First-principles data

* Co₅RuTaTi (Pmm2, No. 25): WC (remark: doubtful: it includes the strain energy of another functional's geometry) ΔHf -0.26 eV atom⁻¹
* Ti₂CaGeO₆ (Fm3̄m, No. 225): LDA (remark: doubtful: it includes the strain energy of another functional's geometry) ΔHf -2.87 eV atom⁻¹
* TiNi₃Li₃O₈ (C2/c, No. 15): PBE+U ΔHf -1.91 eV atom⁻¹
* In5BN6 (P3m1): PBEsol ΔHf 0.08 eV atom⁻¹
* BiPSeTe₂ (R3m, No. 160): LDA ΔHf -0.06 eV atom⁻¹
* Al2InN3 (Immm): PET-OMAD-S (machine-learned potential) ΔHf -0.71 eV atom⁻¹
* ZrSi3Ge4 (P3m1): PET-OMat-S (machine-learned potential) ΔHf 0.14 eV atom⁻¹
* CaMn₂SbBi (P3m1, No. 156): MACE-MPA-0 (machine-learned potential) ΔHf -0.13 eV atom⁻¹
* CuLiCl₂ (R3̄m, No. 166): PBE ΔHf -1.02 eV atom⁻¹
* Ge₆SiC₅ (Cm, No. 8): PBEsol ΔHf 0.67 eV atom⁻¹
* TaVS5 (I4mm): r²SCAN (remark: doubtful: it includes the strain energy of another functional's geometry) ΔHf -0.50 eV atom⁻¹
* ordered Mg₀.₂₅Cd₀.₅Zn₀.₂₅Se (I4̄, No. 82): PBE ΔHf -0.80 eV atom⁻¹
* MnSbO₃ (P4mm, No. 99): LDA (remark: doubtful: it includes the strain energy of another functional's geometry) ΔHf -1.57 eV atom⁻¹
* InGa₅As₆ (P3m1, No. 156): PBEsol ΔHf -0.28 eV atom⁻¹
* ordered Sn₀.₆₂₅Si₀.₃₇₅ (Cm, No. 8): TPSS (remark: doubtful: it includes the strain energy of another functional's geometry) ΔHf 0.17 eV atom⁻¹
* Sn2Si3C4Ge (R3m): PBEsol ΔHf 0.42 eV atom⁻¹